DFT results

crystal, space group, functional, result, observed
ScIn2Al3N6, Cm, GGA-PBE, calculated density 4.694 g/cm^3; nearest-neighbor distance averaged over all atoms 1.980 Å; lattice parameter a 12.17 Å; b 3.324 Å; cell parameter along the c axis 7.937 Å; conventional unit-cell parameter β 104.5 degrees, -
Nb3C2, P4/mbm, r2SCAN meta-GGA, calculated density 8.290 g/cm^3; nearest-neighbor distance averaged over all atoms 2.316 Å; lattice parameter a 6.179 Å; cell parameter along the c axis 3.176 Å; mean nearest-neighbour distance of C 2.308 Å, -
Au3Al2GaTe6, Cm, GGA-PBEsol, calculated density 6.784 g/cm^3; nearest-neighbor distance averaged over all atoms 2.638 Å; lattice parameter a 7.714 Å; b 13.38 Å; cell parameter along the c axis 7.479 Å; conventional unit-cell parameter β 110.1 degrees, -
Rb3B2Ta3O12, P-62m, GGA-PBEsol, calculated density 6.278 g/cm^3; nearest-neighbor distance averaged over all atoms 1.853 Å; lattice parameter a 8.869 Å; cell parameter along the c axis 3.933 Å; average distance between Rb and its 17 nearest neighbours 3.100 Å, -
Al6As4SbP, C222, r2SCAN meta-GGA, calculated density 3.626 g/cm^3; nearest-neighbor distance averaged over all atoms 2.447 Å; lattice parameter a 5.729 Å; b 17.14 Å; cell parameter along the c axis 5.728 Å; average distance between Sb and its 4 nearest neighbours 2.612 Å, -
Ga2Al2As3P, Fmm2, GGA-PBE, calculated density 4.075 g/cm^3; nearest-neighbor distance averaged over all atoms 2.428 Å; lattice parameter a 8.033 Å; b 8.034 Å; cell parameter along the c axis 11.35 Å; average distance between P and its 4 nearest neighbours 2.402 Å, -
yttrium orthoaluminate, R32, GGA-PBE, calculated density 4.677 g/cm^3; nearest-neighbor distance averaged over all atoms 2.025 Å; lattice parameter a 5.377 Å; cell parameter along the c axis 13.94 Å; average distance between Y and its 6 nearest neighbours 2.278 Å, "YAlO3 (perovskite, Pnma): density = 5.35 g/cm³ (from unit-cell volume)"
NaAgSc2Se4, P4/mmm, r2SCAN meta-GGA, calculated density 5.202 g/cm^3; nearest-neighbor distance averaged over all atoms 2.739 Å; lattice parameter a 5.592 Å; cell parameter along the c axis 5.478 Å; average distance between Se and its 6 nearest neighbours 2.777 Å, -
HfZr7C2N6, Pm, r2SCAN meta-GGA, calculated density 7.829 g/cm^3; nearest-neighbor distance averaged over all atoms 2.281 Å; lattice parameter a 5.653 Å; b 3.262 Å; cell parameter along the c axis 10.81 Å; conventional unit-cell parameter β 100.1 degrees, -
Zn4HfSnO8, F-43m, GGA-PBEsol, calculated density 7.050 g/cm^3; nearest-neighbor distance averaged over all atoms 2.010 Å; lattice parameter a 8.649 Å; average distance between Sn and its 4 nearest neighbours 1.985 Å; average distance between Hf and its 4 nearest neighbours 1.958 Å, -
AgGaBr4, Cmcm, PBE+D3(BJ), calculated density 4.145 g/cm^3; nearest-neighbor distance averaged over all atoms 2.433 Å; lattice parameter a 10.73 Å; b 6.939 Å; cell parameter along the c axis 10.70 Å; average distance between Ag and its 4 nearest neighbours 2.753 Å, -
magnesium aluminate spinel, Fd-3m, GGA-PBEsol, calculated density 3.518 g/cm^3; nearest-neighbor distance averaged over all atoms 1.932 Å; lattice parameter a 8.129 Å; average distance between Mg and its 4 nearest neighbours 1.949 Å, "density = 3.6 g/cm³ (spinel, 296 K), a = 8.08 Å"
WIr3O8, P2/m, GGA-PBE, calculated density 11.01 g/cm^3; nearest-neighbor distance averaged over all atoms 1.982 Å; lattice parameter a 4.624 Å; b 3.124 Å; cell parameter along the c axis 9.282 Å; conventional unit-cell parameter β 90.81 degrees, -
GaInO3, R3c, GGA-PBEsol, calculated density 7.021 g/cm^3; nearest-neighbor distance averaged over all atoms 1.978 Å; lattice parameter a 5.258 Å; cell parameter along the c axis 13.79 Å; average distance between Ga and its 6 nearest neighbours 2.023 Å, -
Al2InGa9N12, P31m, GGA-PBEsol, calculated density 5.803 g/cm^3; nearest-neighbor distance averaged over all atoms 1.935 Å; lattice parameter a 5.539 Å; cell parameter along the c axis 10.39 Å; average distance between In and its 4 nearest neighbours 2.125 Å; average distance between Al and its 4 nearest neighbours 1.888 Å, -
AuCu2AsSe4, P-42m, GGA-PBE, calculated density 6.287 g/cm^3; nearest-neighbor distance averaged over all atoms 2.453 Å; lattice parameter a 5.767 Å; cell parameter along the c axis 5.676 Å; average distance between Se and its 4 nearest neighbours 2.486 Å, -